* Mg3Al14O24 (Cm): HSE calculated Eg 6.44 eV
* Ga2Al4O8(O2) (Pnnm): r2SCAN+rVV10 calculated Eg 4.26 eV